Within HSE06, a Ge atom occupying an Al lattice site adjacent to a Sc atom occupying an Al lattice site in 2H-aluminum nitride (remark: some electrons of Ge_Al–Sc_Al(-2) may be the host's own) is found to have a binding energy (positive if they attract) (Fermi level at the conduction band's bottom) of 0.34 eV. Within r2SCAN+rVV10 with HSE06 band edges, the Sb self-interstitial in strontium aluminum antimonide (Sr3AlSb3) (Cmce) (in the growth that favours it most) is found to have a formation energy with Fermi level at valence band top (charge +3) of 1.72 eV, a formation energy with Fermi level at valence band top (charge +2) of 1.50 eV, a formation energy with Fermi level at valence band top (charge +1) of 1.43 eV, a formation energy with Fermi level at valence band top (charge 0) of 2.19 eV and a formation energy with Fermi level at valence band top (charge -1) of 2.68 eV. Within r2SCAN, intermetallic Mn3FeCo4 (100) (P4/mmm) (top layer 4 Co, then Mn3Fe and, on the other side, top layer Mn3Fe, then 4 Co) is found to have a mean surface energy of 2.41 J/m² and a mean tensile surface stress averaged over directions of 1.3 N/m. The Sr–Y exchange defect in double perovskite strontium yttrium ruthenate (charge: 0) was studied in r2SCAN, where its energy to exchange two nearby atoms equals 1.70 eV. Within HSE06, half-Heusler yttrium platinum antimonide (311) (top layer Y, then Sb, from the bulk band edges) is found to have an ionization potential of 2.87 eV. A Zr-on-Ge antisite defect in K2ZrGe2O7 (C2/c) was studied in DD-RSH-CAM, where its transition level above valence band (+2/+1) equals 0.71 eV, its transition level below conduction band (+2/+1) equals 7.24 eV, its transition level above valence band (+1/0) equals 2.50 eV, its transition level below conduction band (+1/0) equals 5.45 eV, its transition level above valence band (0/-2) equals 6.67 eV and its transition level below conduction band (0/-2) equals 1.29 eV. The (001) surface of C20H26CoF8N4O10 (P-1) (ending in half a plane of H over 2 H (out of FH2), CH (out of CFH) and H, from the bulk band edges) was studied in r2SCAN+rVV10, where its ionization potential equals 4.53 eV. Within r2SCAN+rVV10, a (100)-oriented surface of lanthanum palladium antimonide (LaPdSb2) (P4/nmm) (top layer LaPdSb2, then LaPdSb2) is found to have an outer atoms move out from slab middle (La) of -0.13 Å and an outer atoms move out from slab middle (Pd) of -0.26 Å.